Computed values

Bi5SbS3Te6, neutral S vacancy (site 2 of 3) in a sheet, 30-atom cell by r²SCAN+D3(BJ)-ATM (remark: doubtful: the cells may differ in a second way, such as a distortion that only some of them made, so their differences needn't come from the stated change) → ionization potential 5.13 eV
LaKSSe(11-20) surface (space group R3m), 8.6-Å-thick slab by DFT-HSE06 → ionization potential 5.01 eV
MoTlOCl4, P substituting for O in a sheet, 1 in 4 by HSE03 → ionization potential 7.20 eV
Cs2OsO2Cl4 (space group I4/mmm), (100) surface, 3.6 Å film by HISS → ionization potential 7.53 eV
Sn2S2SeTe (space group Pm), free-standing 2D crystal, 1L by HSE12 (remark: doubtful: this k-mesh is coarse for a metal) → ionization potential 6.17 eV
Li2UBr6 (space group C2/m), (110) surface, 11.3 Å film by DFT-r2SCAN → ionization potential 6.30 eV
wolframite indium orthotantalate(001) surface, 10.3-Å-thick slab by TPSS → ionization potential 6.73 eV
ruthenium monoboride(110) surface (space group I41md), 4.0-Å-thick slab by DFT-r2SCAN → ionization potential 4.95 eV
ordered Cs0.5Li0.5I(100) surface (space group P4/nmm), 11.0-Å-thick slab by HISS → ionization potential 6.80 eV
CuScSSe(100) surface (space group C2/m), 12.4-Å-thick slab by DFT-PBEsol → ionization potential 4.70 eV
Mg2BN2Br, (010) film, about 10 Å thick, with P for the outermost B by HISS → ionization potential 5.79 eV
Zn3BeSeTe3(010) surface (space group Cm), 6.2-Å-thick slab by HISS → ionization potential 6.26 eV